Simulation summary

DFT-HSE06 run on C4H9NO in P21/c finished: calculated E_g^dir = 6.70 eV, calculated E_gap with SO coupling = 6.62 eV
r2SCAN+rVV10 run on KRe4O8F13 in C2 finished: number of electrons in occupied 3p states per K atom = 6.0, mean energy of the filled potassium 3p states measured from the valence band edge = -9.41 eV, number of electrons in occupied 5d states per Re atom = 3.7, mean energy of the filled rhenium 5d states measured from the valence band edge = -4.65 eV, number of electrons in occupied 2p states per O atom = 4.4, mean energy of the filled oxygen 2p states measured from the valence band edge = -2.01 eV
DFT-r2SCAN run on plutonium diselenide (PuSe2) in P4/nmm finished: ε_1 at 633 nm = -0.31, imaginary part of the dielectric constant at a wavelength of 633 nm = 5.0
DFT-r2SCAN run on K3Sr2BiO6 in C2/m finished: number of electrons in occupied 2p states per O atom = 5.2, mean energy of the filled oxygen 2p states measured from the valence band edge = -0.88 eV
DFT-r2SCAN run on HfTcSn in I4/mmm finished: R(450 nm) = 47 %, R(550 nm) = 49 %, R(633 nm) = 49 %, R(650 nm) = 50 %
DFT-r2SCAN run on LaMgAg2Al in I-4m2 finished: unscreened plasma energy of the conduction electrons = 4.94 eV, smallest eigenvalue of the unscreened plasma frequency tensor = 4.03 eV, energy of the lowest-lying plasmon = 10.99 eV, quasi-static Q_LSPR (−ε_1/ε_2) at 633 nm = 0.69, solar absorptance of an opaque sample = 33 %, T_lum (film thickness 10 nm) = 37 %
DFT-r2SCAN run on VCrGe in Pnma finished: magnetization = 0.28 T, spin polarization at E_F = -21 %
r2SCAN+rVV10 run on Tl2MnU2Se6 in C2/m finished: plasma frequency = 0.68 eV, rms Fermi velocity ⟨v_F²⟩^(1/2) = 1.61 ×10⁵ m/s, ρ·λ = 183 ×10⁻¹⁶ Ω m², plasma frequency along the direction where it is lowest = 0.21 eV, max. plasma freq. = 1.13 eV, ρλ product along the best axis = 69.6 ×10⁻¹⁶ Ω m²
r2SCAN+U run on HgFeF6 in P-1 finished: AFM–PM transition temperature T_N = 14 K, mean-field transition temperature T_MF = 19 K, Curie-Weiss temperature θ_CW = 14 K, magnon band width = 3.7 meV, speed of the fastest magnons = 0.65 km/s, min. magnon speed = 0.22 km/s
DFT-r2SCAN run on Ti6NbPt5 in P2/m finished: DOS at E_F = 0.67 per eV per atom
r2SCAN+U run on Tl2PuO4 in C2/m finished: formation enthalpy = -1.9 eV/atom
DFT-r2SCAN run on ZrAl2Si in I-4m2 finished: modulus of elasticity in shear = 90.8 GPa, modulus of elasticity in tension = 216 GPa, Poisson's ratio (μ) = 0.19, density ρ = 4.38 g/cm^3, bulk modulus B = 117 GPa, universal anisotropic index = 0.24
DFT-r2SCAN run on Fe5Pt3 in Cmmm finished: volume scaling exponent of the magnetic moment = 0.39, bulk modulus B = 203 GPa
DFT-r2SCAN run on Hf3CoGe3 in C2/m finished: Bader partial charge averaged over Hf sites = 1.47 e, Bader partial charge averaged over Co sites = -0.88 e, Bader partial charge averaged over Ge sites = -1.18 e
DFT-r2SCAN run on ScHfAl2 in Cmmm finished: DOS at the Fermi level (SOC included) = 0.61 per eV per atom, cohesion energy calculated with SO coupling = 4.72 eV/atom
DFT-r2SCAN run on Rb2Zn3AcF12 in R-3m finished: mean atomic volume = 15 Å³ per atom
r2SCAN+rVV10 run on C6H7ClCoN2O3 in P21/c finished: effective mass of electrons = 19.00 mₑ
DFT-r2SCAN run on CrNi3Pt12 in P4/mmm finished: average QTAIM atomic volume of Cr = 9.3 Å³, average QTAIM atomic volume of Ni = 9.9 Å³, average QTAIM atomic volume of Pt = 16.0 Å³
DFT-r2SCAN run on Rb2NpNbO6 in Fm-3m finished: effective mass of electrons = 4.20 mₑ
DFT-r2SCAN run on SrAuAl3 in I4mm finished: elastic modulus c11 = 130 GPa, elastic modulus c12 = 26.0 GPa, elastic modulus c13 = 59.0 GPa, elastic modulus c33 = 117 GPa, elastic modulus c44 = 47.9 GPa, elastic modulus c66 = 40.2 GPa
DFT-r2SCAN run on Zn4MnS5 in Cm finished: average QTAIM atomic volume of Zn = 13.1 Å³, average QTAIM atomic volume of Mn = 13.8 Å³, average QTAIM atomic volume of S = 26.6 Å³
r2SCAN+U run on NaCuNi2F8 in Cmmm finished: nearest-neighbour Cu–F distance = 1.89 angstrom, nearest-neighbour Ni–F distance = 1.97 angstrom, nearest-neighbour Na–F distance = 2.13 angstrom
r2SCAN shifted to the HSE06 gap run on Li4CaAs2 in R-3m finished: calculated energy difference ΔE (absorption onset minus band gap) = 1.10 eV, optical absorption edge at 10 μm⁻¹ (direct transitions only) = 2.90 eV, 589 nm absorption coefficient due to k-conserving transitions = 0.00 per μm, ideal solar cell efficiency for a 0.5 μm thick absorber with direct absorption only = 5.6 %
DFT-r2SCAN run on NaGd(SeO4)2 in P-1 finished: valence band effective density of states N_v at 300 K = 5.2e+20 cm^-3, VB1–VB2 splitting in the spin channel of the VBM = 0.05 eV, absolute energy difference between the majority- and minority-spin VBMs = 0.01 eV